At the r2SCAN meta-GGA level, the point defect Ag_In in MgPd3In3 (No. 166) (1 in 12) shows a lattice constant a of 9.085 Å, a lattice constant c of 5.553 Å, a mean distance from the doped site to its 6 nearest neighbours of 2.834 Å and a change in volume per atom of -0.702 %.

At the HSE12 level, ordered Ba0.5Sr0.25Ca0.25O (No. 123) shows a calculated band gap of 3.98 eV.

At the DFT (PBEsol) level, the (001) surface plane of LaPbO2Cl (No. 11) (15.8 Å film) shows a calculated smallest direct gap of 3.126 eV.

At the DFT (PBEsol) level, MnFeCoPd (P4mm) shows a bulk modulus of 192 GPa.